[PET-MAD-S 1.6 (machine-learned potential)] PbZnS2 in R3m: elastic constant C44 = 12.52 GPa, Poisson's ratio (Hill average) = 0.308, longitudinal speed of sound in a polycrystal = 3.466 km/s, transverse speed of sound in a polycrystal = 1.826 km/s, elastic Debye temperature = 209.9 K
[DFT (r2SCAN)] ordered Hf0.75Zr0.25C in R-3m, no. 166: density of states within about 0.4 eV of the Fermi level = 0.128 states/eV per atom
[PET-MAD-S 1.6 (machine-learned potential)] Al5 Ga1 P6 in Pm, no. 6, neutral Al self-interstitial, 24-atom cell, from the pure elements: formation energy = 3.15 eV
[DFT (PBE)] spinel MgRh2O4 in Fd-3m, no. 227, neutral vacancy on the Mg sublattice, 28-atom cell: mean outward shift of the defect site's first shell of neighbours = 0.172 Å, largest shift of a host atom = 0.173 Å
[SevenNet-0 (machine-learned potential)] N2 O1 Ti2 (110) in Cmc2_1, no. 36, 20.5 Å film: surface energy = 0.90 J/m²
[DFT (r2SCAN)] Nb2CSb MAX phase (11-20), 5.0 Å film: work function = 4.07 eV
[SevenNet-l3i5+D3(BJ) (machine-learned potential)] Al1 In1 O5 P1 in P1, no. 1: bulk modulus = 66 GPa
[DFT (PBEsol)] Ti1 W1 (001) in P2_1/m, no. 11, 15.4 Å film: surface energy = 2.53 J/m²
[PET-OMAD-S (machine-learned potential)] CrB-type calcium monosilicide (001) in Cmcm, no. 63, 9.7 Å film: surface energy = 0.90 J/m²
[MACE-MPA-0 (machine-learned potential)] ordered Ga2.5Al0.5N2P in P3m1, no. 156, neutral Al-on-Ga antisite (site 4 of 5), 36-atom cell, from the pure elements: formation energy = -1.91 eV
[BLYP] Al1 B1 Ba1 F2 O3 in P-62c, no. 190, K-for-Ba substitution, 1 in 6: net spin moment of the cell = 1 μB, largest spin moment on one atom = 0.065 μB
[DFT-LDA] ordered Mg0.5Zn0.5O (010) in Cmmm, no. 65, 15.4 Å film: surface energy = 3.48 J/m²
[DFT (PBE)] InGaN2 in P3m1, under -1% of biaxial strain in the (0001) plane (on the ordered crystal's own axes): lattice constant a = 3.364 Å, lattice constant c = 5.593 Å
[DFT (r2SCAN)] YCrO3 in Pnma, (100) surface, 11.2 Å film (remark: not the ground state; doubtful: it includes the strain energy of another functional's geometry): surface energy = 1.72 J/m²
[DFT (PBEsol)] t-hafnium dioxide, neutral vacancy on the O sublattice, under -3% of biaxial strain in the (001) plane, 24-atom cell: largest shift of a host atom = 0.084 Å
[hybrid DFT (HSE06)] CdTe (cadmium(II) telluride), (110)-oriented surface, 4.7 Å film: electron affinity = 3.19 eV [lab value: CdTe (F-43m): electron affinity 4.28 eV (p-type)]
[DFT (PBE)] 4H-germanium in P6_3/mmc, no. 194, neutral Ge self-interstitial, 32-atom cell, from the pure elements (remark: doubtful): formation energy = 2.52 eV
[r2SCAN+D3(BJ)] 2H-aluminium phosphide (11-20), 5.8 Å film: electron affinity = 4.43 eV
[DFT-LDA] HfNCl in R-3m, neutral Hf vacancy, under +1.6% of biaxial strain in the (0001) plane (on the ordered crystal's own axes), 24-atom cell: net spin moment of the cell = 2 μB, largest spin moment on one atom = 0.388 μB
[DFT (PBE)] AuAgAl in R3m, (11-20) surface, 4.4 Å film: work function = 4.60 eV
[DFT (PBE)] Ru1 Si1 Ti1, slab cut parallel to the (001) plane, about 7 Å thick (on the ordered crystal's own axes): lattice constant a = 3.958 Å, lattice constant b = 6.101 Å, mean distance to the nearest neighbour = 2.429 Å, height between the outermost atoms = 5.691 Å
[PBEsol+SOC] ScNb in P-6m2, (11-20) surface, 6.1 Å film: work function = 3.20 eV
[DFT (PBEsol)] L10 NiFe (110), 10.7 Å film: net magnetic moment = 1.71 μB per atom
[DFT (PBEsol)] Ge1 O6 Si2 in C2, no. 5: mean distance from Si to its 4 nearest neighbours = 1.628 Å
[HSE06@PBE] Al1 In2 Sb3 (11-20) in P3m1, no. 156, 6.8 Å film: electron affinity = 4.31 eV
[MACE-MPA-0 (machine-learned potential)] Hf1 O6 Pb2 Sn1 in Amm2, no. 38: formation energy = -2.13 eV per atom
[DFT (PBEsol)] Rh2 Ru5 in C2/m, no. 12: density of states within about 0.2 eV of the Fermi level = 1.038 states/eV per atom
[r2SCAN+D3(BJ)] Cd1 In2 O6 Sn1 in P-3m1, no. 164: calculated gap between filled and empty levels = 0.000 eV
[DFT-LDA] HfTiGe2Si2 in F222, (110) surface, 4.4 Å film: work function = 4.73 eV
[vdW-DF-cx] Ni1 Pd1 (100) in Pmmn, no. 59, 5.4 Å film: calculated band gap = 0.00 eV
[PBE+D3] ordered CsMgBr1.5I1.5 in P-6m2, no. 187, neutral vacancy on the Mg sublattice, 30-atom cell: net spin moment of the cell = 1.997 μB, largest spin moment on one atom = 0.372 μB
[PET-OMat-S (machine-learned potential)] SbSeI in Pnma, S substituting for Se, 1 in 8 (remark: doubtful: it includes the strain energy of another functional's geometry): substitution energy = 0.03 eV